{"formula": "SrMgPI", "sg": "P3m1, #156", "xc": "r2SCAN", "volume per atom [Å^3/atom]": 30.9}
{"formula": "K4In4Ta5W3O24", "sg": "R3m, #160", "xc": "r2SCAN", "E_form [eV per atom]": -2.42}
{"formula": "Ta4Pt5Ge5", "sg": "I-4, #82", "xc": "r2SCAN", "volume per atom [Å^3/atom]": 19.3}
{"formula": "B2TeO6", "sg": "P21/c", "xc": "r2SCAN+D4", "volumetric mass density [g cm⁻³]": 4.25, "energy relative to the most stable decomposition products [meV atom⁻¹]": 22}
{"formula": "Hf2Ru", "sg": "P-3m1", "case": "(10-13) surface", "xc": "PBEsol", "work function Φ [eV]": 3.62}
{"formula": "MoO2", "sg": "P21", "xc": "r2SCAN", "G [GPa]": 129, "Young's modulus [GPa]": 325}
{"formula": "NaBi4S7", "sg": "R-3m", "xc": "r2SCAN+rVV10", "bulk modulus B [GPa]": 35}
{"formula": "YAl3O6", "sg": "C2/c, #15", "xc": "r2SCAN", "bulk modulus B [GPa]": 171}